First-principles data

Bi2O6PbZr in Pmm2; PBEsol (remark: doubtful); hole effective mass (harmonic mean over directions) 1.131 m₀
ordered Sn0.125Si0.875C in Cm, applied [001]–[010] shear of +3%; LAK; hole effective mass (harmonic mean over directions) 0.720 m₀
PbMgZr2O6 in R3m; PBEsol; hole effective mass (harmonic mean over directions) 1.754 m₀
ordered Mg0.5Zn0.5O in P-3m1, uniaxial ε_[11-20] = +2.4%, ε_⊥ = 0; r2SCAN; hole effective mass (harmonic mean over directions) 1.335 m₀; strain energy 5.309 meV per atom; stress along the uniaxial loading direction (positive for tension) 7.264 GPa
Br2Mn in C2/m, biaxially strained by +1.6% in the (001) plane; LDA (remark: doubtful); hole effective mass (harmonic mean over directions) 1.483 m₀
ordered Si2.5Ge0.5N4 in Pm; GLLB-SC; hole effective mass (harmonic mean over directions) 1.172 m₀
CuAu-ordered Ga2PAs in P-4m2, +1.6% biaxial strain in the (001) plane; PBE; hole effective mass (harmonic mean over directions) 0.099 m₀; strain energy 3.885 meV per atom; ⟨σ_∥⟩ (tension positive) 1.817 GPa
O5SbTa in I4mm, pressurized to 8 GPa; PBEsol (remark: doubtful); hole effective mass (harmonic mean over directions) 1.436 m₀
ordered Sn0.25Si0.75O2 in Fmm2, pressurized to 4 GPa; WC (remark: doubtful); hole effective mass (harmonic mean over directions) 1.957 m₀
ordered ZnGeAs0.5P1.5 in C2, pressurized to 4.5 GPa; r2SCAN; hole effective mass (harmonic mean over directions) 0.218 m₀
ordered AlSe0.5S0.5 in P-6m2, biaxially strained by +1.5% in the (0001) plane; PBEsol+D3(BJ); hole effective mass (harmonic mean over directions) 0.418 m₀; strain energy 3.607 meV per atom; ⟨σ_∥⟩ (tension positive) 1.834 GPa
ordered Ge0.125Si0.875 in Amm2, biaxially strained by +1% in the (100) plane; LDA; hole effective mass (harmonic mean over directions) 0.203 m₀; strain energy 2.675 meV per atom; ⟨σ_∥⟩ (tension positive) 2.106 GPa
ordered W0.5Mo0.5Se2 in P-6m2, +2% biaxial (0001) strain at constant perpendicular cell length; r²SCAN+D3(BJ); hole effective mass (harmonic mean over directions) 0.798 m₀; strain energy 11.96 meV per atom; ⟨σ_∥⟩ (tension positive) 4.517 GPa
ordered MoS1.75Se0.25 in P3m1, biaxially strained by -0.5% in the (0001) plane; PBE+D3(BJ); hole effective mass (harmonic mean over directions) 1.008 m₀; strain energy 0.882 meV per atom; ⟨σ_∥⟩ (tension positive) -1.395 GPa
Cu3TaAs2I2 in Cmm2; r2SCAN; hole effective mass (harmonic mean over directions) 0.437 m₀
KLaO2 in R-3m, biaxially strained by +3.6% in the (10-10) plane; LDA; hole effective mass (harmonic mean over directions) 1.602 m₀; strain energy 18.83 meV per atom; ⟨σ_∥⟩ (tension positive) 4.652 GPa
CdF2 in P42/mnm; PBE (remark: doubtful); hole effective mass (harmonic mean over directions) 1.553 m₀
ordered Mg0.25Cd0.25Zn0.5O in Pm; PBE (remark: doubtful); hole effective mass (harmonic mean over directions) 0.475 m₀
MgO6Zn5 in Cm, +2.4% biaxial (001) strain at constant perpendicular cell length; vdW-DF-cx; hole effective mass (harmonic mean over directions) 0.578 m₀; strain energy 12.61 meV per atom; ⟨σ_∥⟩ (tension positive) 6.648 GPa
BiLiO6Te in Imma; r²SCAN+rVV10; hole effective mass (harmonic mean over directions) 3.038 m₀
ordered BaHf0.5Zr0.5O3 in Fm-3m; r2SCAN; hole effective mass (harmonic mean over directions) 1.201 m₀
TaVO5 in Pm, at 9 GPa; r2SCAN; hole effective mass (harmonic mean over directions) 1.720 m₀
HfN4SnSr2 in C2/m; revPBE; hole effective mass (harmonic mean over directions) 0.404 m₀
AlGaInP3 in P3m1; PBEsol; hole effective mass (harmonic mean over directions) 0.300 m₀
ordered Si0.5Ge0.5 in P21/m, biaxially strained by +2% in the (001) plane; PBEsol (remark: doubtful: the gap is so narrow that the bands may be inverted); hole effective mass (harmonic mean over directions) 0.132 m₀
ordered LiGa0.5Al0.5O2 in C2221, +2% biaxial (001) strain at constant perpendicular cell length; PBE; hole effective mass (harmonic mean over directions) 2.801 m₀; strain energy 4.716 meV per atom; ⟨σ_∥⟩ (tension positive) 3.668 GPa
O3SbTl in R-3, with the lattice vectors of BiSbO3; r2SCAN; hole effective mass (harmonic mean over directions) 0.823 m₀
InO3Sc in R32, biaxially strained by +2% in the (0001) plane; MS2; hole effective mass (harmonic mean over directions) 2.346 m₀
ordered Ge1.5Si1.5N4 in Imm2, +2.25% biaxial (100) strain at constant perpendicular cell length; PBE; hole effective mass (harmonic mean over directions) 0.783 m₀; strain energy 17.93 meV per atom; ⟨σ_∥⟩ (tension positive) 13.20 GPa
ordered Cd0.5Zn0.5C2N2S2 in I-4, uniaxial strain ε = +1.2% along [001]; PBE; hole effective mass (harmonic mean over directions) 4.956 m₀
GeMg2SSe6, nanosheet; PBE; hole effective mass (harmonic mean over directions) 0.626 m₀
AlGa5P6 in C222; PBEsol; hole effective mass (harmonic mean over directions) 0.228 m₀